## SrSnN₂ in I4̄2d
the Wannier-Mott model (on r2SCAN's masses and permittivity) results
exciton binding energy Eb (Wannier–Mott model): 0.074 eV
Wannier exciton Bohr radius aX: 16.6 Å

## ZnAl2S4 in P21
the Wannier-Mott model (on r2SCAN's masses and permittivity) results
exciton binding energy Eb (Wannier–Mott model): 0.171 eV
Wannier exciton Bohr radius aX: 8.8 Å